Simulation summary

Zr3SnO8 [No. 215] was studied in DFT (r2SCAN) (remark: signs depend on the cell's orientation), where its piezoelectric coefficient d14 equals 67.3 pC/N. CdAlBiTe [No. 160] was studied in r2SCAN+rVV10 and r2SCAN (remark: signs depend on the cell's orientation), where its piezoelectric coefficient d15 equals 1.7 pC/N, its piezoelectric coefficient d22 equals 1.2 pC/N, its piezoelectric coefficient d31 equals 0.6 pC/N and its piezoelectric coefficient d33 equals -0.2 pC/N. Ca2GaRhO5 [Cmc21] was studied in DFT (r2SCAN) (remark: signs depend on the cell's orientation), where its piezoelectric coefficient d15 equals 15.0 pC/N, its piezoelectric coefficient d24 equals 2.6 pC/N, its piezoelectric coefficient d31 equals -0.3 pC/N, its piezoelectric coefficient d32 equals -5.8 pC/N and its piezoelectric coefficient d33 equals 20.0 pC/N. Within r2SCAN+rVV10 and r2SCAN, Ga4Se3S [No. 186] (remark: signs depend on the cell's orientation) is found to have a piezoelectric coefficient d15 of -0.3 pC/N, a piezoelectric coefficient d31 of -0.1 pC/N and a piezoelectric coefficient d33 of 0.3 pC/N. MgZnSe2 [R3m] was studied in r2SCAN+rVV10 and r2SCAN (remark: signs depend on the cell's orientation), where its piezoelectric coefficient d15 equals -5.1 pC/N, its piezoelectric coefficient d22 equals -1.1 pC/N, its piezoelectric coefficient d31 equals -1.3 pC/N and its piezoelectric coefficient d33 equals 2.5 pC/N. Within DFT (r2SCAN), defect chalcopyrite ZnGa2Se4 [No. 82] (remark: signs depend on the cell's orientation) is found to have a piezoelectric coefficient d14 of 1.3 pC/N, a piezoelectric coefficient d15 of 0.6 pC/N, a piezoelectric coefficient d31 of 0.2 pC/N and a piezoelectric coefficient d36 of 2.1 pC/N. SrAsO3 [No. 1] was studied in DFT (r2SCAN) (remark: signs depend on the cell's orientation), where its piezoelectric coefficient d21 equals -8.0 pC/N, its piezoelectric coefficient d22 equals 15.3 pC/N, its piezoelectric coefficient d23 equals -5.0 pC/N, its piezoelectric coefficient d24 equals 0.7 pC/N, its piezoelectric coefficient d25 equals 4.8 pC/N and its piezoelectric coefficient d26 equals -4.5 pC/N. Within DFT (r2SCAN), GaAl7N8 [Cm] (remark: signs depend on the cell's orientation) is found to have a piezoelectric coefficient d11 of -4.5 pC/N, a piezoelectric coefficient d12 of 1.9 pC/N, a piezoelectric coefficient d13 of 1.9 pC/N, a piezoelectric coefficient d15 of 0.0 pC/N, a piezoelectric coefficient d24 of 0.1 pC/N and a piezoelectric coefficient d26 of 2.6 pC/N. stannite Cu2ZnGeS4 was studied in DFT (r2SCAN) (remark: signs depend on the cell's orientation), where its piezoelectric coefficient d14 equals -1.9 pC/N and its piezoelectric coefficient d36 equals -0.6 pC/N. SrCa3Mn2O8 [No. 99] was studied in r2SCAN+U and HSE06 (remark: signs depend on the cell's orientation), where its piezoelectric coefficient d15 equals 3.4 pC/N, its piezoelectric coefficient d31 equals 0.1 pC/N and its piezoelectric coefficient d33 equals -1.0 pC/N. Within r2SCAN+rVV10 and r2SCAN, HgCd4S5 [R3m] (remark: signs depend on the cell's orientation) is found to have a piezoelectric coefficient d15 of -10.0 pC/N, a piezoelectric coefficient d22 of -7.7 pC/N, a piezoelectric coefficient d31 of -4.7 pC/N and a piezoelectric coefficient d33 of 9.4 pC/N. Within r2SCAN+U and HSE06, KVO(PO4) [P212121] (remark: signs depend on the cell's orientation) is found to have a piezoelectric coefficient d14 of -4.3 pC/N, a piezoelectric coefficient d25 of -3.7 pC/N and a piezoelectric coefficient d36 of -2.8 pC/N.